Computed values

## 4H-SiC [P63mc], Cr on Si's site, 4H polytype, charge +1, spin 1/2, on the hexagonal site of Si, about C1 symmetry
DD-PBE0 on HSE06 geometries results
combined contribution of all carbon atoms to the net spin magnetisation: -0.22 electrons
combined contribution of all chromium atoms to the net spin magnetisation: 1.16 electrons
combined contribution of all silicon atoms to the net spin magnetisation: 0.06 electrons